{"formula": "NaSr₅Ni₅O₁₅", "sg": "C2, No. 5", "xc": "r²SCAN+U", "maximum on-site magnetic moment [μ_B]": 1.94, "spontaneous magnetization [T]": 0.00, "energetic preference for ferromagnetism over the lowest-lying alternative ordering [meV per magnetic atom]": -3}
{"formula": "YScFe₂CoIr", "sg": "Cm, No. 8", "xc": "DFT (r2SCAN)", "maximum on-site magnetic moment [μ_B]": 2.81, "spontaneous magnetization [T]": 0.72, "abs((N_↑ − N_↓)/(N_↑ + N_↓)) at EF [%]": 44, "energetic preference for ferromagnetism over the lowest-lying alternative ordering [meV per magnetic atom]": 85}
{"formula": "Co₄Pd₆Pt₄Be", "sg": "I4/mmm, No. 139", "xc": "DFT-PBEsol", "remark": "the magnetic order is undecided", "maximum on-site magnetic moment [μ_B]": 1.87, "spontaneous magnetization [T]": 0.00, "abs((N_↑ − N_↓)/(N_↑ + N_↓)) at EF [%]": 0.00, "energetic preference for ferromagnetism over the lowest-lying alternative ordering [meV per magnetic atom]": 0.0}
{"formula": "Mn₂Sc₂S₅", "sg": "P2/m, No. 10", "xc": "r²SCAN+rVV10", "maximum on-site magnetic moment [μ_B]": 4.31, "spontaneous magnetization [T]": 0.00, "energetic preference for ferromagnetism over the lowest-lying alternative ordering [meV per magnetic atom]": -54}
{"formula": "In₂IrO₅", "sg": "P2/m, No. 10", "xc": "DFT (r2SCAN)", "maximum on-site magnetic moment [μ_B]": 0.59, "spontaneous magnetization [T]": 0.04, "abs((N_↑ − N_↓)/(N_↑ + N_↓)) at EF [%]": 32, "energetic preference for ferromagnetism over the lowest-lying alternative ordering [meV per magnetic atom]": -28}
{"formula": "CuZn₂O₃", "sg": "Pm, No. 6", "xc": "DFT (r2SCAN)", "maximum on-site magnetic moment [μ_B]": 0.61, "spontaneous magnetization [T]": 0.00, "energetic preference for ferromagnetism over the lowest-lying alternative ordering [meV per magnetic atom]": -4}
{"formula": "Cu3VO6", "sg": "P-1", "xc": "DFT (r2SCAN)", "maximum on-site magnetic moment [μ_B]": 0.85, "spontaneous magnetization [T]": 0.00}
{"formula": "Sr₂AgGe", "sg": "Amm2, No. 38", "xc": "r²SCAN+rVV10", "remark": "the magnetic order is undecided", "maximum on-site magnetic moment [μ_B]": 0.02, "spontaneous magnetization [T]": 0.02, "abs((N_↑ − N_↓)/(N_↑ + N_↓)) at EF [%]": 3}
{"formula": "K₂SrTc₂O₅F₂", "sg": "I4/mmm, No. 139", "xc": "hybrid DFT (HSE06)", "maximum on-site magnetic moment [μ_B]": 1.53, "spontaneous magnetization [T]": 0.00, "energetic preference for ferromagnetism over the lowest-lying alternative ordering [meV per magnetic atom]": -395}
{"formula": "Ba₅Zr₂P₃", "sg": "I4/mmm, No. 139", "xc": "DFT (r2SCAN)", "maximum on-site magnetic moment [μ_B]": 0.07, "spontaneous magnetization [T]": 0.00, "abs((N_↑ − N_↓)/(N_↑ + N_↓)) at EF [%]": 0.00, "energetic preference for ferromagnetism over the lowest-lying alternative ordering [meV per magnetic atom]": -25}
{"formula": "GeV₃OS₄", "sg": "C2/m, No. 12", "xc": "r²SCAN+rVV10", "maximum on-site magnetic moment [μ_B]": 1.80, "spontaneous magnetization [T]": 0.00}
{"formula": "YMnBO₅", "sg": "P2₁/c, No. 14", "xc": "r²SCAN+U", "maximum on-site magnetic moment [μ_B]": 2.57, "spontaneous magnetization [T]": 0.00, "energetic preference for ferromagnetism over the lowest-lying alternative ordering [meV per magnetic atom]": -10}
{"formula": "Ru₃S₅F₂", "sg": "P2₁, No. 4", "xc": "r²SCAN+rVV10", "maximum on-site magnetic moment [μ_B]": 1.02, "spontaneous magnetization [T]": 0.00, "energetic preference for ferromagnetism over the lowest-lying alternative ordering [meV per magnetic atom]": -7}
{"formula": "TiOs₃O₈", "sg": "Immm, No. 71", "xc": "DFT (r2SCAN)", "remark": "the magnetic order is undecided", "maximum on-site magnetic moment [μ_B]": 0.16, "spontaneous magnetization [T]": 0.04, "abs((N_↑ − N_↓)/(N_↑ + N_↓)) at EF [%]": 14, "energetic preference for ferromagnetism over the lowest-lying alternative ordering [meV per magnetic atom]": 0.0}
{"formula": "La₆Cr₆O₁₇", "sg": "C2, No. 5", "xc": "r²SCAN+U", "maximum on-site magnetic moment [μ_B]": 2.64, "spontaneous magnetization [T]": 0.00}
{"formula": "Ti2MoFe6", "sg": "P-62m", "xc": "DFT (r2SCAN)", "maximum on-site magnetic moment [μ_B]": 2.63, "spontaneous magnetization [T]": 1.25, "abs((N_↑ − N_↓)/(N_↑ + N_↓)) at EF [%]": 17}
{"formula": "AuIrO₄", "sg": "P2/m, No. 10", "xc": "DFT (r2SCAN)", "remark": "the magnetic order is undecided", "maximum on-site magnetic moment [μ_B]": 0.16, "spontaneous magnetization [T]": 0.00, "abs((N_↑ − N_↓)/(N_↑ + N_↓)) at EF [%]": 0.00, "energetic preference for ferromagnetism over the lowest-lying alternative ordering [meV per magnetic atom]": -4}
{"formula": "Cr₂RuS₅", "sg": "P1̄, No. 2", "xc": "r²SCAN+rVV10", "maximum on-site magnetic moment [μ_B]": 2.61, "spontaneous magnetization [T]": 0.00, "abs((N_↑ − N_↓)/(N_↑ + N_↓)) at EF [%]": 0.00, "energetic preference for ferromagnetism over the lowest-lying alternative ordering [meV per magnetic atom]": -97}
{"formula": "La2MnIrN4", "sg": "I41/acd", "xc": "DFT (r2SCAN)", "maximum on-site magnetic moment [μ_B]": 1.93, "spontaneous magnetization [T]": 0.00, "abs((N_↑ − N_↓)/(N_↑ + N_↓)) at EF [%]": 0.00, "energetic preference for ferromagnetism over the lowest-lying alternative ordering [meV per magnetic atom]": -11}
{"formula": "Fe6GaB2", "sg": "Immm", "xc": "DFT (r2SCAN)", "maximum on-site magnetic moment [μ_B]": 2.64, "spontaneous magnetization [T]": 1.79, "abs((N_↑ − N_↓)/(N_↑ + N_↓)) at EF [%]": 34, "energetic preference for ferromagnetism over the lowest-lying alternative ordering [meV per magnetic atom]": 109}
{"formula": "AlTiSe₃", "sg": "Pnma, No. 62", "xc": "r²SCAN+rVV10", "maximum on-site magnetic moment [μ_B]": 0.64, "spontaneous magnetization [T]": 0.00, "abs((N_↑ − N_↓)/(N_↑ + N_↓)) at EF [%]": 0.00, "energetic preference for ferromagnetism over the lowest-lying alternative ordering [meV per magnetic atom]": -10}
{"formula": "Nb₁₂Mn₁₂Ge₃Si₅B₄", "sg": "P6̄, No. 174", "xc": "DFT (r2SCAN)", "maximum on-site magnetic moment [μ_B]": 2.86, "spontaneous magnetization [T]": 0.00, "abs((N_↑ − N_↓)/(N_↑ + N_↓)) at EF [%]": 0.00, "energetic preference for ferromagnetism over the lowest-lying alternative ordering [meV per magnetic atom]": -53}
{"formula": "CoSn₂O₆", "sg": "P3̄m1, No. 164", "xc": "r²SCAN+U+rVV10", "remark": "the magnetic order is undecided", "maximum on-site magnetic moment [μ_B]": 1.69, "spontaneous magnetization [T]": 0.11, "energetic preference for ferromagnetism over the lowest-lying alternative ordering [meV per magnetic atom]": 0.0}
{"formula": "Sr₂NiIrO₆", "sg": "C2/m, No. 12", "xc": "r²SCAN+U", "maximum on-site magnetic moment [μ_B]": 1.68, "energetic preference for ferromagnetism over the lowest-lying alternative ordering [meV per magnetic atom]": -10}
{"formula": "BiCr2O5", "sg": "P212121", "xc": "DFT (r2SCAN)", "remark": "the magnetic order is undecided", "maximum on-site magnetic moment [μ_B]": 2.35, "spontaneous magnetization [T]": 0.00, "energetic preference for ferromagnetism over the lowest-lying alternative ordering [meV per magnetic atom]": -7}
{"formula": "Bi₂Mo₂O₇", "sg": "Cc, No. 9", "xc": "r²SCAN+U", "maximum on-site magnetic moment [μ_B]": 1.11, "spontaneous magnetization [T]": 0.31, "energetic preference for ferromagnetism over the lowest-lying alternative ordering [meV per magnetic atom]": 7}
{"formula": "CoInTeO5", "sg": "P1", "xc": "r²SCAN+U+rVV10", "maximum on-site magnetic moment [μ_B]": 2.59, "spontaneous magnetization [T]": 0.00, "energetic preference for ferromagnetism over the lowest-lying alternative ordering [meV per magnetic atom]": -12}
{"formula": "PdTiO₂", "sg": "Pmma, No. 51", "xc": "r²SCAN+U", "remark": "the magnetic order is undecided", "maximum on-site magnetic moment [μ_B]": 0.25, "spontaneous magnetization [T]": 0.04, "abs((N_↑ − N_↓)/(N_↑ + N_↓)) at EF [%]": 42, "energetic preference for ferromagnetism over the lowest-lying alternative ordering [meV per magnetic atom]": 0.0}
{"formula": "CaRu2O5", "sg": "P21/c", "xc": "DFT (r2SCAN)", "maximum on-site magnetic moment [μ_B]": 1.14, "spontaneous magnetization [T]": 0.20, "abs((N_↑ − N_↓)/(N_↑ + N_↓)) at EF [%]": 71}
{"formula": "V₂ZnSi₃", "sg": "C2, No. 5", "xc": "DFT (r2SCAN)", "remark": "the magnetic order is undecided", "maximum on-site magnetic moment [μ_B]": 0.37, "spontaneous magnetization [T]": 0.00, "abs((N_↑ − N_↓)/(N_↑ + N_↓)) at EF [%]": 0.00, "energetic preference for ferromagnetism over the lowest-lying alternative ordering [meV per magnetic atom]": -1}
{"formula": "ScZr3Fe2Ru2Sn4", "sg": "Pm", "xc": "DFT (r2SCAN)", "maximum on-site magnetic moment [μ_B]": 2.62, "spontaneous magnetization [T]": 0.00, "abs((N_↑ − N_↓)/(N_↑ + N_↓)) at EF [%]": 0.00, "energetic preference for ferromagnetism over the lowest-lying alternative ordering [meV per magnetic atom]": -59.9}
{"formula": "InRuO4", "sg": "P21/c", "xc": "DFT (r2SCAN)", "maximum on-site magnetic moment [μ_B]": 1.36, "spontaneous magnetization [T]": 0.00}